First-principles data

ScInS3 in P21/m, no. 11 by r2SCAN+rVV10 → vibrational free energy (50 K) 38 meV/atom, vibrational free energy (100 K) 34 meV/atom, vibrational free energy (200 K) 16 meV/atom, vibrational free energy (298 K) -11 meV/atom, vibrational free energy (600 K) -136 meV/atom, vibrational free energy (1000 K) -361 meV/atom
Ba2HoTaO6 in I4/m, electrons by HSE → Seebeck coefficient at 300 K (doping 1e+18 per cm³) -582 μV/K, Seebeck coefficient at 300 K (doping 1e+19 per cm³) -385 μV/K, Seebeck coefficient at 300 K (doping 1e+20 per cm³) -202 μV/K, Seebeck coefficient at 300 K (doping 1e+21 per cm³) -73 μV/K
ZnSnSbP in Cc, no. 9 by r2SCAN and r2SCAN+rVV10 → highest polar longitudinal frequency 343 cm-1
Sr4MgFe2O6S2 in P-4m2, no. 115, T/K = 600 by r²SCAN → median free path (heat carriers) 11 nm, median speed (heat carriers) 2.7 km/s, median lifetime (heat carriers) 3.5 ps